GGA-PBE predicts that the (1 1 0) Co2FeSi surface [Fm-3m] (7.9-Å-thick slab) has a density of electronic states g(E) within roughly 0.2 eV on either side of the Fermi level of 0.585 states/eV per atom, a DOS spin polarization near E_F of -22.12 % and a maximum atom-resolved spin moment of 2.925 μB.
GGA-PBEsol gives Zn3InAlO6 [R3m] a lattice constant a of 3.250 Å and a c of 41.29 Å.
GGA-PBE predicts that Ga substituting for Si (next to 1 Pd, 3 Pt and 5 Ti) in Ti2PtPdSi2 [Pmn21] (1 in 8) has a substitution energy E_sub of 0.9 eV.
GGA-PBE gives the (1 1 1) Cu3Au-type PdAu3 surface (7.1-Å-thick slab) an average nearest-neighbour interatomic distance of 2.874 Å, a separation of the film's two opposite outermost atomic planes of 4.764 Å and a minimum interatomic distance of 2.856 Å.